InGaZnO4 (space group Imma)
functional: PBEsol
static dielectric constant: 12.0